## (11-20) SrLaPt2As2 surface (P-3m1), 6.4 Å film
HSE06 hybrid DFT results
E_vac − E_F: 4.0 eV

## (100) Ni3Cu4 surface (C2/m), 10.8 Å film
r2SCAN+rVV10 results
E_vac − E_F: 4.5 eV

## (100) Ti2Co surface (I4/mmm), 11.8 Å film
BEEF-vdW results
E_vac − E_F: 3.9 eV

## MgHf4Zn (P4/mmm), (101) surface, 12.2 Å film
vdW-DF-cx results
E_vac − E_F: 3.0 eV

## (11-20) NbMoRuC surface (P-6m2), 4.5 Å film
DFT (PBEsol) results
E_vac − E_F: 4.0 eV

## TiV6Mo5 (Cmmm), (010) surface, 12.9 Å film
r2SCAN+SOC results
E_vac − E_F: 4.7 eV

## CaPdBi (F-43m), (110) surface, 9.5 Å film
MS-PBEl results
E_vac − E_F: 3.4 eV

## (110) NbPd2 surface (I4/mmm), 4.7 Å film
r2SCAN meta-GGA results
E_vac − E_F: 4.6 eV

## Ti6NiAs2, (10-10) thin film, about 12 Å thick (on the ordered crystal's own axes), with Nb for the outermost Ti
DFT (PBEsol) results
E_vac − E_F: 4.3 eV

## (110) MnCu2In surface (Fm-3m), 8.6 Å film
r2SCAN+rVV10 results
E_vac − E_F: 4.5 eV

## Ti3Zn2N (P4132), (001) surface, 10.1 Å film
DFT-LDA results
E_vac − E_F: 3.8 eV

## (110) YRuRhSn surface (F-43m), 9.2 Å film
DFT (PBEsol) results
E_vac − E_F: 3.9 eV

## (11-20) AgCu3Al3 surface (R3m), 6.9 Å film
DFT-LDA results
E_vac − E_F: 4.4 eV

## (100) Ir3CuZn4 surface (I4/mmm), 4.2 Å film
HSE06 hybrid DFT results
E_vac − E_F: 4.6 eV

## (10-10) Hf2NbC3 surface (P-3m1), 8.4 Å film
r2SCAN meta-GGA results
E_vac − E_F: 3.7 eV

## (010) NbTi5C6 surface (C2/m), 13.8 Å film
v2-sregTM results
E_vac − E_F: 3.9 eV